First-principles data

Ti2Pt2GePb in R3m, No. 160
functional: EV93
theoretical direct band gap: 1.113 eV

Mg2SiO4 in P-3m1, No. 164, ε_biax = +1% in the (0001) plane
functional: r2SCAN meta-GGA
strain perpendicular to the (0001) plane: -0.357 %

ZnAl2Se4 in I-42m, No. 121, +2% biaxial strain parallel to (110), zero out-of-plane strain
functional: r2SCAN meta-GGA
energy relative to the unstrained structure: 6.673 meV per atom
average in-plane stress (tensile positive): 2.130 GPa

Rb2NbSeBr4Cl in I4mm
functional: DD-RSH-CAM
theoretical band gap E_g: 3.30 eV